When TiTa$_{3}$W$_{2}$N$_{6}$ (space group P3m1, #156) is calculated with DFT (PBEsol), the enthalpy of formation is -1.08 eV/atom. We ran DFT (PBEsol) on the point defect W$_{\mathrm{Ta}}$ in barium aluminum tantalate (space group Fm$\bar{3}$m, #225) (on 1 of 4 sublattice sites) and found that its net spin magnetisation per cell is 1 μB. When the point defect Mg$_{\mathrm{Sr}}$ in BaSr$_{2}$Ca$_{3}$ (space group P4/mmm, #123) (on 1 of 8 sublattice sites) is calculated with PET-OMat-S (machine-learned potential), the substitution energy is 0.09 eV. When the (10-11) surface of Be2Zr (space group P6/mmm) (9.2 Å film) is calculated with DFT (PBEsol) (remark: doubtful: the cells may differ in a second way, such as a distortion that only some of them made, so their differences needn't come from the stated change), the work function is 3.62 eV. When the point defect V$_{\mathrm{Cu}}^{0}$ in Co$_{4}$NiCu$_{3}$ (space group R$\bar{3}$m, #166) (32-atom host supercell, chemical potentials taken from the elemental phases) is calculated with PET-OMat-S (machine-learned potential), the E$_{f}$ is 1.26 eV. When a (100)-oriented AgSn surface (space group I4/m, #87) (15.9 Å thick film) is calculated with r2SCAN meta-GGA, the mean NN distance is 2.876 Å, the film thickness t from the outermost nuclear positions is 14.27 Å and the separation of the closest pair of atoms is 2.810 Å. When a (001)-oriented SC16 gallium arsenide surface (10.4 Å thick film) is calculated with DFT-LDA, the calculated min. direct gap is 0.537 eV. Experiment gives bulk GaAs (sphalerite, F-43m) a band gap of 1.43 eV (at Γ). We ran DFT (PBEsol) on a (001)-oriented Sr$_{3}$In$_{2}$P$_{4}$ surface (space group Pnnm, #58) (4.3 Å thick film) and found that its calculated bandgap energy is 0.94 eV. When a neutral Ru vacancy (site 4 of 4) in Ru6CoCuAl8 (space group P4/mmm) (32-atom cell, from the pure elements) is calculated with HSE06 hybrid DFT (remark: doubtful: it includes the strain energy of another functional's geometry), the E$_{f}$ is 1.48 eV. When an atomically thin sheet of In$_{5}$GaSe$_{3}$S$_{3}$ (space group Cm, #8) (thickness 1 layer) is calculated with HSE06+D3, the electron affinity χ is 4.12 eV. We ran r2SCAN+SOC on the point defect In$_{\mathrm{Zn}}$ in Y$_{5}$Zn$_{2}$Bi (space group I4/mcm, #140) (on 1 of 8 sublattice sites) (remark: doubtful: it includes the strain energy of another functional's geometry) and found that its substitution energy is -0.44 eV. We ran N12 on a (11$\bar{2}$0)-oriented PdCuSn$_{2}$ surface (space group P$\bar{3}$m1, #164) (6.1 Å thick film) (remark: doubtful: it includes the strain energy of another functional's geometry) and found that its surface energy σ is 0.90 J m-2. We ran DFT (PBEsol) on Cr substituting for Sn in MnCo2Sn (space group Fm-3m) (1 in 8) and found that its density of electronic states g(E) within roughly 0.4 eV on either side of the Fermi level is 0.498 states/eV per atom, its spin polarization P close to the Fermi level is 56.56 %, its net spin magnetisation per cell is 42 μB and its largest local magnetic moment (spin contribution) is 3.313 μB. When a (101)-oriented Ni$_{2}$AuSn surface (space group I4/mmm, #139) (4.4 Å thick film) is calculated with DFT (PBEsol) (remark: doubtful), the density of electronic states g(E) within roughly 0.2 eV on either side of the Fermi level is 0.673 states/eV per atom. When neutral hydrogen at an interstitial site in As2K3Na2Rb (space group P3m1, No. 156) (32-atom cell) is calculated with r2SCAN meta-GGA (remark: doubtful: the moment doesn't fit the electron count, so bands are partly filled on this k-mesh), the net spin magnetisation per cell is 0.517 μB and the largest local magnetic moment (spin contribution) is 0.088 μB. We ran r2SCAN+rVV10 on Pb substituting for Ga in NaIn2GaF6 (space group Fm-3m) (1 in 4) and found that its net spin magnetisation per cell is 1 μB and its largest local magnetic moment (spin contribution) is 0.089 μB. When the point defect V$_{\mathrm{O}}^{0}$ (2-fold site) in BaO$_{8}$Cl$_{2}$ (space group Fddd, #70) (44-site supercell) is calculated with HSE06 hybrid DFT, the calculated max. energy gap near E$_{F}$ is 7.445 eV and the calculated energy separation between the highest filled and lowest empty states is 7.445 eV. When a (100)-oriented perovskite LuGaO$_{3}$ surface (11.0 Å thick film) is calculated with HSE12s+SOC, the calculated min. direct gap is 4.459 eV. When the point defect Zr$_{\mathrm{La}}$ (site 2 of 2) in La$_{6}$RuIr$_{2}$Rh (space group R3, #146) (on 1 of 18 sublattice sites) is calculated with r2SCAN meta-GGA, the substitution energy is 0.46 eV. We ran HSEsol on a (001)-oriented RhAsTe surface (space group P2$_{1}$3, #198) (6.2 Å thick film) and found that its electron affinity χ is 4.45 eV. We ran HISS on a (100)-oriented Co$_{2}$Ni$_{3}$Al$_{2}$ surface (space group C2/m, #12) (7.5 Å thick film) (remark: doubtful: the cells may be in different spin or electronic states, so their differences needn't come from the stated change) and found that its net magnetization is 0.75 μB per atom. We ran DFT (PBEsol) on a (010)-oriented MgZn$_{3}$SSe$_{3}$ surface (space group Cm, #8) (10.0 Å thick film) and found that its ionization energy is 5.94 eV. We ran mBEEF on a neutral In-on-Ag antisite (site 2 of 3) in AuAg5In2 (space group Pbam) (32-atom cell, from the pure elements) (remark: doubtful: it includes the strain energy of another functional's geometry) and found that its E$_{f}$ is 0.25 eV. We ran rev-vdW-DF2 on an atomically thin sheet of SnHgSe$_{2}$ (space group R3m, #160) (thickness 1 layer) and found that its enthalpy of formation is -0.08 eV/atom.